{"compound": "V8Al7", "space_group": "P42/mnm", "method": "r2SCAN", "product of resistivity and electron mean free path along the least favourable axis [×10⁻¹⁶ Ω m²]": 42.9}
{"compound": "Pa2Os3Si", "space_group": "R-3m", "method": "r2SCAN", "product of resistivity and electron mean free path along the least favourable axis [×10⁻¹⁶ Ω m²]": 18.3}
{"compound": "La2TiPd3Sn4", "space_group": "P-4m2", "method": "r2SCAN", "product of resistivity and electron mean free path along the least favourable axis [×10⁻¹⁶ Ω m²]": 79.4}
{"compound": "La6CoGa3", "space_group": "P21/c", "method": "r2SCAN", "product of resistivity and electron mean free path along the least favourable axis [×10⁻¹⁶ Ω m²]": 33.5}
{"compound": "Co3O5F", "space_group": "P2/m", "method": "r²SCAN+U", "product of resistivity and electron mean free path along the least favourable axis [×10⁻¹⁶ Ω m²]": 68.5, "current spin polarization [%]": -100}
{"compound": "Ba4AgGe", "space_group": "C2/c", "method": "r2SCAN", "product of resistivity and electron mean free path along the least favourable axis [×10⁻¹⁶ Ω m²]": 134}
{"compound": "Cu3Bi", "space_group": "P-3m1", "method": "r²SCAN+rVV10", "product of resistivity and electron mean free path along the least favourable axis [×10⁻¹⁶ Ω m²]": 11.6}
{"compound": "CaPt3Sn2", "space_group": "P6/mmm", "method": "r2SCAN", "product of resistivity and electron mean free path along the least favourable axis [×10⁻¹⁶ Ω m²]": 21.0}
{"compound": "Hf5Sn2C3", "space_group": "R-3m", "method": "r2SCAN", "product of resistivity and electron mean free path along the least favourable axis [×10⁻¹⁶ Ω m²]": 35.8}
{"compound": "Fe2Pd7Pt2", "space_group": "P-1", "method": "r2SCAN", "product of resistivity and electron mean free path along the least favourable axis [×10⁻¹⁶ Ω m²]": 16.1, "current spin polarization [%]": 63}
{"compound": "Sc2Ti3TaN6", "space_group": "C2/m", "method": "r2SCAN", "product of resistivity and electron mean free path along the least favourable axis [×10⁻¹⁶ Ω m²]": 15.1}
{"compound": "CaLaY4", "space_group": "C2/m", "method": "r2SCAN", "product of resistivity and electron mean free path along the least favourable axis [×10⁻¹⁶ Ω m²]": 58.3}
{"compound": "Ni8GeP2", "space_group": "Immm", "method": "r2SCAN", "product of resistivity and electron mean free path along the least favourable axis [×10⁻¹⁶ Ω m²]": 18.1}
{"compound": "Co3Mn3S8", "space_group": "R-3m", "method": "r2SCAN", "product of resistivity and electron mean free path along the least favourable axis [×10⁻¹⁶ Ω m²]": 68.9, "current spin polarization [%]": 83}
{"compound": "IrPtAg", "space_group": "P4/nmm", "method": "r2SCAN", "product of resistivity and electron mean free path along the least favourable axis [×10⁻¹⁶ Ω m²]": 17.5}
{"compound": "NiPt2Zn8", "space_group": "Immm", "method": "r2SCAN", "product of resistivity and electron mean free path along the least favourable axis [×10⁻¹⁶ Ω m²]": 19.1}
{"compound": "LaNi2Al3", "space_group": "Cmcm", "method": "r2SCAN", "product of resistivity and electron mean free path along the least favourable axis [×10⁻¹⁶ Ω m²]": 25.0}
{"compound": "MnPt12In3", "space_group": "P4/mmm", "method": "r2SCAN", "product of resistivity and electron mean free path along the least favourable axis [×10⁻¹⁶ Ω m²]": 16.3, "current spin polarization [%]": 3}
{"compound": "Ti2Mn3Co", "space_group": "R-3m", "method": "r2SCAN", "product of resistivity and electron mean free path along the least favourable axis [×10⁻¹⁶ Ω m²]": 15.1, "current spin polarization [%]": 38}
{"compound": "SrYMg2", "space_group": "P4/mmm", "method": "r2SCAN", "product of resistivity and electron mean free path along the least favourable axis [×10⁻¹⁶ Ω m²]": 24.0}
{"compound": "Y2CoPtAl4", "space_group": "Amm2", "method": "r2SCAN", "product of resistivity and electron mean free path along the least favourable axis [×10⁻¹⁶ Ω m²]": 24.5}
{"compound": "CaZn9Al2", "space_group": "I41/amd", "method": "r2SCAN", "product of resistivity and electron mean free path along the least favourable axis [×10⁻¹⁶ Ω m²]": 22.2}
{"compound": "Zr6Ni20P13", "space_group": "P-6", "method": "r2SCAN", "product of resistivity and electron mean free path along the least favourable axis [×10⁻¹⁶ Ω m²]": 60.1}
{"compound": "Pd6Cu2Ga", "space_group": "Fmmm", "method": "r2SCAN", "product of resistivity and electron mean free path along the least favourable axis [×10⁻¹⁶ Ω m²]": 11.7}
{"compound": "Nb4W3Mn", "space_group": "P4/mmm", "method": "r2SCAN", "product of resistivity and electron mean free path along the least favourable axis [×10⁻¹⁶ Ω m²]": 21.7}
{"compound": "ScPd2Si2", "space_group": "P4/nmm", "method": "r2SCAN", "product of resistivity and electron mean free path along the least favourable axis [×10⁻¹⁶ Ω m²]": 15.2}
{"compound": "MgIr3Ga2", "space_group": "P4/mmm", "method": "r2SCAN", "product of resistivity and electron mean free path along the least favourable axis [×10⁻¹⁶ Ω m²]": 20.6}
{"compound": "V2ReRu", "space_group": "P4/mmm", "method": "r2SCAN", "product of resistivity and electron mean free path along the least favourable axis [×10⁻¹⁶ Ω m²]": 9.34, "current spin polarization [%]": 32}
{"compound": "LaCo2AsN", "space_group": "Cmcm", "method": "r2SCAN", "product of resistivity and electron mean free path along the least favourable axis [×10⁻¹⁶ Ω m²]": 36.9}
{"compound": "La3Rh2(CN)2N", "space_group": "I4/mmm", "method": "r2SCAN", "product of resistivity and electron mean free path along the least favourable axis [×10⁻¹⁶ Ω m²]": 38.2}
{"compound": "RhIn5", "space_group": "I4/mcm", "method": "r2SCAN", "product of resistivity and electron mean free path along the least favourable axis [×10⁻¹⁶ Ω m²]": 24.9}
{"compound": "LaMgAu4Al2", "space_group": "R-3m", "method": "r2SCAN", "product of resistivity and electron mean free path along the least favourable axis [×10⁻¹⁶ Ω m²]": 20.7}